How well do first-principles methods describe Ta3NiS6 (P6322)?

Lattice constant c
- calculated, r2SCAN meta-GGA: 12.01 Å
- calculated, DFT (PBEsol): 11.68 Å
- lab: 11.942 Å (ordered 2s-NbS2 superstructure, X-ray powder diffraction)

Lattice constant a
- calculated, DFT (PBEsol): 5.704 Å
- calculated, r2SCAN meta-GGA: 5.77 Å
- lab: 5.737 Å (ordered 2s-NbS2 superstructure, X-ray powder diffraction)

Band gap
- calculated, r2SCAN meta-GGA: 0.00 eV
- calculated, r2SCAN+rVV10: 0.00 eV
- calculated, HSE06 hybrid DFT: 0.00 eV
- calculated, r2SCANh: 0.00 eV
- lab: 0 eV (metallic, no gap)

Resistivity at 300 K
- calculated, DFT (PBEsol): 120 μΩ cm
- lab: 240 μΩ cm (298 K, layered crystal)